Simulation summary

Ti3NbN4 in Pm-3m, no. 221 by r²SCAN => crystallographic density Dx 6.18 g/cm³, energy relative to competing phases 61 meV/atom, crystal binding energy relative to isolated atoms 6.68 eV atom⁻¹, density of states at the Fermi level 0.43 per eV per atom
Sc6Fe16Ga7Sb in I4/mmm, no. 139 by r²SCAN => crystallographic density Dx 6.52 g/cm³, energy relative to competing phases 125 meV/atom, crystal binding energy relative to isolated atoms 4.26 eV atom⁻¹, density of states at the Fermi level 0.59 per eV per atom
BaAs in P-62m, no. 189 by r²SCAN+rVV10 => crystallographic density Dx 4.93 g/cm³, energy relative to competing phases 1 meV/atom, crystal binding energy relative to isolated atoms 3.95 eV atom⁻¹
Zr4C3Cl2 in P-3m1, no. 164 by r²SCAN => crystallographic density Dx 5.34 g/cm³, crystal binding energy relative to isolated atoms 6.73 eV atom⁻¹, density of states at the Fermi level 0.171 per eV per atom
Nd7ThB48 in I4/mmm by r²SCAN => crystallographic density Dx 5.20 g/cm³, energy relative to competing phases 3 meV/atom, density of states at the Fermi level 0.11 per eV per atom
CsRbHg2Cd4Te7 in Cmm2, no. 35 by r²SCAN => crystallographic density Dx 5.80 g/cm³, energy relative to competing phases 12 meV/atom, crystal binding energy relative to isolated atoms 2.15 eV atom⁻¹
Ti3Sb4O12 in I-43d, no. 220 by r²SCAN => crystallographic density Dx 4.28 g/cm³, energy relative to competing phases 35 meV/atom, crystal binding energy relative to isolated atoms 5.35 eV atom⁻¹
orthorhombic antiperovskite Ca3SiO in Pnma, no. 62 by r²SCAN => crystallographic density Dx 2.63 g/cm³, energy relative to competing phases -26 meV/atom, crystal binding energy relative to isolated atoms 4.40 eV atom⁻¹
Ti4VN5 in I4/m, no. 87 by r²SCAN => crystallographic density Dx 5.51 g/cm³, crystal binding energy relative to isolated atoms 6.55 eV atom⁻¹, density of states at the Fermi level 0.267 per eV per atom
TlInSeS in R3m, no. 160 by r²SCAN => crystallographic density Dx 6.94 g/cm³, energy relative to competing phases 22 meV/atom, crystal binding energy relative to isolated atoms 3.16 eV atom⁻¹
BiInS2 in P63/mcm by PBEsol => crystallographic density Dx 6.24 g/cm³, energy relative to competing phases 17 meV/atom
Sc3Pt2AuSnSb2 in P3m1, no. 156 by r²SCAN => crystallographic density Dx 9.20 g/cm³, energy relative to competing phases 7 meV/atom, crystal binding energy relative to isolated atoms 5.04 eV atom⁻¹